rev-vdW-DF2 gives subsurface interstitial N under the Rh(100) surface (the most weakly bound atom of an adsorbed layer of 5.2 N atoms/nm² (3 per cell), with the others left on the surface, most stable site up to 2.15 Å deep) (remark: this method missed its lab check on pure metals) a ΔE relative to on-surface N of 1.37 eV. rev-vdW-DF2 gives subsurface N interstitial in tetragonal MoSi2(110), Mo/Si-terminated (weakest-bound N at 5.6 atoms/nm² (3/cell), most stable site at 2.15–4.3 Å depth, others still adsorbed) (remark: this method missed its lab check on pure metals) a ΔE relative to on-surface N of 2.63 eV. BEEF-vdW on rescaled rev-vdW-DF2 geometries predicts that subsurface N_i in Pt(111) (least strongly bound atom of the N adlayer (10.6 nm⁻², 5 per cell), lowest-energy site at a depth of up to 2.15 Å, other adatoms remaining on the surface) (remark: the same calculation in rev-vdW-DF2 missed its lab check on pure metals; reference state: metastable, as a structure with two adatoms bonded lies lower) has a ΔE relative to on-surface N of 0.16 eV. BEEF-vdW on rescaled rev-vdW-DF2 geometries gives N absorbed interstitially just beneath the Ti5Si3(0001) surface with Si/Ti termination (least strongly bound atom of the N adlayer (4.2 nm⁻², 2 per cell), lowest-energy site at a depth of up to 2.15 Å, other adatoms remaining on the surface) (remark: the same calculation in rev-vdW-DF2 missed its lab check on pure metals; reference state: metastable, as a structure with one of the layer's atoms under the surface lies lower) a ΔE relative to on-surface N of -2.38 eV. rev-vdW-DF2 gives subsurface N_i in Cu(100) (weakest-bound N at 5.1 atoms/nm² (3/cell), most stable site at 2.15–4.3 Å depth, others still adsorbed) (remark: this method missed its lab check on pure metals; reference state: metastable, as a structure with two adatoms bonded lies lower) a ΔE relative to on-surface N of 1.11 eV. rev-vdW-DF2 gives N at a subsurface interstitial site of the Al-terminated γ-phase TiAl(110) surface (indices of the four-atom cell, the most weakly bound atom of an adsorbed layer of 4.4 N atoms/nm² (3 per cell), with the others left on the surface, most stable site up to 2.15 Å deep) (remark: this method missed its lab check on pure metals) a ΔE relative to on-surface N of -1.12 eV.